Simulation summary

formula, case, method, remark, result
ferroelectric orthorhombic HfO2, "Si–Zr defect pair (Si_Hf–Zr_Hf), charge +1, spin 1/2, about C1 symmetry, nucleus: O with 1 Zr at 2.00 Å and 2 Hf at 2.13 to 2.22 Å, 2.84 Å from the atom with the most spin", r2SCAN on HSE06 geometries, the electron may be partly the host's own; in a test radical the isotropic part was over 25% off the all-electron value, isotropic ¹⁷O hyperfine constant A_iso -6.49 MHz; A_dip(¹⁷O) (A∥ = A_iso + 2A_dip) -5.27 MHz
clean monoclinic ZrO2(-111) surface, "surface Zr atom (bonded to 6 O, and to Cl of the adsorbate; 1.1 Å below the adsorbate-free surface's top heavy atom; one of 2 alike) beside intact adsorbed SiHCl3, 0.75 nm⁻² coverage", r2SCAN ΔSCF on r2SCAN+rVV10 geometries, "its lab check passed, but had no case like this; at best metastable, as a reacted form is lower; less sure for a transition metal in a compound", XPS chemical shift of Zr 3d5/2 from the substrate component 0.11 eV; initial-state component of the Zr 3d5/2 binding energy shift with respect to the substrate line 0.06 eV; ΔBE_final(Zr 3d5/2) vs. substrate peak 0.05 eV
2H-AlN, "Cr at the Al position, q = -1, S = 4/2, without phonon–carrier scattering, orientational average", HSE06 (partly with r2SCAN force constants) + T-matrix and Boltzmann transport, the same calculation in r2SCAN missed its lab check on dopants that give free carriers; the defect's scattering is probably a little low; leaves out scattering by the defect's spin or reorientation, "300 K lattice thermal conductivity at a defect density of 1E17 cm-3 339 W m⁻¹ K⁻¹; lattice thermal conductivity at 300 K for a defect concentration of 1 × 10¹⁸ cm⁻³ 327 W m⁻¹ K⁻¹; lattice thermal conductivity at 300 K for a defect concentration of 1 × 10¹⁹ cm⁻³ 269 W m⁻¹ K⁻¹; lattice thermal conductivity κL (300 K, 1e20 defects/cm³) 141 W m⁻¹ K⁻¹; κ_lat(300 K) at a defect concentration of 1×10²¹ cm⁻³ 45.9 W m⁻¹ K⁻¹"
amorphous Ga-Zn-O with Ga:Zn = 1:2, "O atom (bonded to 1 Ga and 2 Zn at 1.87 to 2.06 Å), melt-quench model no. 7, without defects", r2SCAN with semicore states, such values missed their lab check; a learned potential made the glass, ¹⁷O NMR quadrupolar coupling parameter C_Q -3.10 MHz